Pt$_2$NbMg (P4/mmm, #123), (110) facet, 6.1 Å slab / DFT-HSE06 / theoretical bandgap: 0.00 eV
Sn$_3$Si$_2$GeN$_8$ (Cm, #8) / SevenNet-l3i5+D3(BJ) (machine-learned potential) / mean atomic volume: 11.2 Å3/atom
Al$_5$Co$_2$ (P6$_3$/mmc, #194), ruthenium-for-cobalt substitution (12-fold site), 1/8 substitution / DFT (LDA) (remark: doubtful: it includes the strain energy of another functional's geometry) / substitutional energy: -0.20 eV
Pt4Bi3SbSe4 (Cm) / DFT (LDA) (remark: doubtful: it includes the strain energy of another functional's geometry) / heat of formation: -0.27 eV per atom
YNi4As2 (P42/mnm), neutral Ni-on-As antisite, 28-atom cell, from the pure elements / DFT-HSE06 (remark: doubtful: it includes the strain energy of another functional's geometry) / formation energy E$_f$: 2.65 eV
Rb$_4$CsBr$_5$ (Immm, #71) / r2SCAN+D4+SOC / reciprocal of the direction-averaged inverse hole effective mass: 1.527 mₑ
Mg3Hg2Se5 (I-4m2) / DFT-PBEsol (remark: without LO-TO splitting) / highest-frequency Γ mode without LO–TO splitting: 309 cm^-1
LuPO4 (I41/a), neutral O vacancy, 24-atom cell, from the pure elements / DFT-PBEsol / formation energy E$_f$: 4.82 eV
Sc$_5$GeS$_5$ (C2/m, #12), nitrogen-for-sulfur substitution (site 2 of 3), 1/20 substitution / r2SCAN+SOC (remark: doubtful: it includes the strain energy of another functional's geometry) / substitutional energy: 1.54 eV
SrPS4 (P-1) / DFT-r2SCAN / heat of formation: -1.08 eV per atom
Pt$_4$Pd$_4$Si (Cm, #8) / PET-MAD-S 1.6 (machine-learned potential) / bulk elastic modulus: 125 GPa
MnAuAg (I4mm), (110) surface, 9.4 Å film / r2SCAN+rVV10 / density of states within about 0.2 eV of the Fermi energy: 0.486 states/eV per atom / spin polarisation near the Fermi level: -30.73 % / highest spin moment of any atom: 4.425 μ_B
Zn$_2$AuLaSi (C2, #5), aluminum-for-silicon substitution, 1/5 substitution / DFT-HSE06 (remark: doubtful: it includes the strain energy of another functional's geometry) / substitutional energy: 0.33 eV
BaPdInSn2, (100) film, about 10 Å thick (on the ordered crystal's own axes), with Ga for the outermost In / DFT (LDA) / density of states within about 0.2 eV of the Fermi energy: 0.575 states/eV per atom
AlB$_2$ (P6/mmm, #191), manganese-for-aluminum substitution, 1/24 substitution / DFT-HSE06 (remark: doubtful) / substitutional energy: -0.54 eV
ScTe$_2$ (Immm, #71) / DFT-r2SCAN / density of states within about 0.2 eV of the Fermi energy: 0.299 states/eV per atom / modulus of rigidity (Hill average): 27.87 GPa / Young's modulus (Voigt–Reuss–Hill average): 70.91 GPa / ν$_H$: 0.272 / longitudinal wave velocity of the polycrystalline aggregate: 3.839 km s⁻¹ / isotropic aggregate V$_S$: 2.147 km s⁻¹
Ta4In (C2/m) / OFR2 / theoretical bandgap: 0.00 eV
FeY$_6$Sb$_2$ (P$\bar{6}$2m, #189), tin-for-antimony substitution, 25% Sn doping / DFT-HSE06 / density of states within about 0.4 eV of the Fermi energy: 0.546 states/eV per atom / spin polarisation near the Fermi level: 18.87 % / M$_{tot}$ per cell: 0.496 μ_B / highest spin moment of any atom: 2.889 μ_B
CsK2Cr3Te6 (C2/m) / DFT-HSE06 / theoretical bandgap: 0.69 eV
Ru$_2$LaMgGe$_2$ (P4mm, #99), nickel-for-ruthenium substitution, 1/8 substitution / DFT-PBEsol / density of states within about 0.4 eV of the Fermi energy: 0.511 states/eV per atom
CuRh$_5$ (C2/m, #12), (110) facet, 13.6 Å slab / DFT-HSE06 / WF: 4.46 eV
cubic Ca2Sn (Fm-3m) / DFT-HSE06 / theoretical smallest valence-to-conduction band gap at the same k-point: 1.211 eV; vs expt.: Ca2Sn (Pnma): band gap = 0.9 eV (298 K)
Al$_2$GaInN$_4$ (Pm, #6), neutral nitrogen vacancy (site 1 of 8), pure-element reservoirs, 32-atom supercell / DFT-PBEsol / formation energy E$_f$: 4.37 eV
Pt$_3$CuAu$_2$La$_2$ (Cm, #8) / PET-MAD-S 1.6 (machine-learned potential) / modulus of rigidity (Hill average): 26.23 GPa / Young's modulus (Voigt–Reuss–Hill average): 72.67 GPa / highest zone-center phonon frequency of the computed cell: 186.8 cm^-1 / energy of mixing ΔE$_{mix}$ (reference states: LaAuCu$_2$ and LaAuPt$_2$, both in space group Cmcm): -42.76 meV atom⁻¹ / ν$_H$: 0.385 / longitudinal wave velocity of the polycrystalline aggregate: 3.241 km s⁻¹